Simulation summary

Task: estimate the r2SCAN ΔSCF on r2SCAN+rVV10 geometries result for a surface Ru atom (bonded to H and 9 Ru, and to Si of the adsorbate; 0.1 Å above the adsorbate-free surface's top heavy atom; one of 2 alike) beside reacted SiH2(NHtBu)2 (split into C8H21N2Si (on Ru) and H (on Ru)) on adsorbate-free Ru (0001) facet (coverage 0.63 per nm²) (remark: its lab check passed, but had no case like this; other products may be lower).
Answer: E_B(Ru 3d5/2) (E_F = 0, calibrated to one experimental line) 279.61 eV, Ru 3d5/2 relative binding energy (substrate line set to zero) -0.38 eV, initial-state contribution to the substrate-referenced ruthenium 3d5/2 binding-energy shift -0.41 eV and final-state (screening) contribution to the Ru 3d5/2 binding energy shift from the substrate line 0.03 eV